Simulation summary

compound	symmetry	case	functional	mean surface energy of the equilibrium shape [J/m²]	share of the equilibrium shape on its main form of face [%]	flatness of the equilibrium shape	elongation of the equilibrium shape	sphericity of the equilibrium shape	formation energy of a 5 nm particle [eV per atom]
Y27Ge53	C2	-	r²SCAN	0.37	72	4.49	1.03	0.62	-0.551
Sc29S35	R-3	-	r2SCAN+rVV10	0.64	46	2.18	1	0.79	-2.040
DySF	P4/nmm	face: (0 0 1)	r²SCAN	0.74	44	1.42	1	0.90	-3.281
LiIr	P-6m2	face: (0 0 1)	r²SCAN	1.74	38	1.23	1	0.95	-0.075